Calculated properties

tetragonal CrFe2Pd9 (P4/mmm) by r²SCAN + SOC -> orbital moments (spins along c, Cr) 0.011 μB, orbital moments (spins along c, Fe) 0.068 μB, orbital moments (spins along a, Cr) 0.021 μB